Simulation summary

| Compound | System | Functional | Remark | Reaction threshold energy from thermochemistry at 0 K [eV] |
|---|---|---|---|---|
| the gas-phase dissociative ionization e⁻ + InMe2F → InMe2 + F⁺ + 2 e⁻ | - | r²SCAN-D4//ωB97X-D3(BJ) | not checked against measurements | 22.69 |
| gas-phase dissociative ionization e⁻ + OSiMe3 → SiMe3⁺ + O + 2 e⁻ | parent molecule: trimethylsiloxyl radical | r²SCAN-D4//ωB97X-D3(BJ) | not checked against measurements | 11.30 |
| gas-phase dissociative electron attachment e⁻ + GeHMe2Cl → GeHMe2⁻ + Cl | - | r²SCAN-D4//ωB97X-D3(BJ) | not checked against measurements | 3.14 |
| gas-phase dissociative ionization e⁻ + AlMe2(OEt) → AlMe(OEt) + CH3⁺ + 2 e⁻ | - | r²SCAN-D4//ωB97X-D3(BJ) | not checked against measurements | 13.39 |
| gas-phase ion-pair formation e⁻ + IrCp(CO)(NCMe) → Ir(CO)(NCMe)⁺ + Cp⁻ + e⁻ | NCMe: acetonitrile | r²SCAN-D4//ωB97X-D3(BJ) | not checked against measurements | 8.73 |
| gas-phase dissociative ionization e⁻ + SiMeI → SiI⁺ + CH3 + 2 e⁻ | - | r²SCAN-D4//ωB97X-D3(BJ) | not checked against measurements | 10.12 |
| electron-induced heterolytic cleavage RhF5 → RhF4⁺ + F⁻ in the gas phase | - | PBE0-D3(BJ)//ωB97X-D3(BJ) | not checked against measurements; a ground state's spin is unsure | 10.64 |
| the gas-phase dissociative electron attachment e⁻ + PtF6 → PtF5⁻ + F | - | B2GP-PLYP-D3(BJ)//ωB97X-D3(BJ) | not checked against measurements | -3.51 |